GaN, Ag incorporated on the Ga sublattice, charge 0, spin 1, about Cs symmetry, nucleus: Ga with 4 N at 1.94 to 1.95 Å, 1.94 Å from the atom with the most spin, mean of 2 alike, the higher in axial coupling's size of 2 such by PBEsol on HSE06 geometries => CQ(⁶⁹Ga) 6.75 MHz, atomic spin population (Voronoi partitioning) 0.004 electrons